Simulation summary

PBEsol + harmonic transition-state theory on rescaled r2SCAN geometries and vibrations run on tetragonal ruthenium(IV) oxide (RuO2) (space group No. 136), Cl diffusing interstitially, parallel to [001], the direction of highest diffusivity, at equilibrium Cl replaces one O and pushes it off its site (remark: not checked against measurements; run without spin, though r2SCAN would give the crystal moments; one saddle of the network is mostly a move of host atoms, with an assumed prefactor; an unconverged hop may be higher; most of the impurity would be trapped at vacancies, so a measured diffusivity would be lower; reaching this path from the most stable site may cost more) finished: log₁₀ D (D in m²/s) at 100 °C = -15.2, log₁₀ D (D in m²/s) at 400 °C = -11.5, log₁₀ D (D in m²/s) at 800 °C = -9.8, activation energy for diffusion from the Arrhenius slope at 400 °C = 0.61 eV, base-10 logarithm of the Arrhenius prefactor for diffusion in m²/s at 400 °C = -7.0